Simulation summary

vacancy-ordered double perovskite Rb₂PtCl₆ (space group Fm-3m, no. 225) by HSE06@PBE -> computed bandgap energy 3.25 eV
(0 1 0)-oriented Ru₅Pt surface (space group Pmmn, no. 59), 6.4 Å thick by DFT-PBEsol -> computed bandgap energy 0.00 eV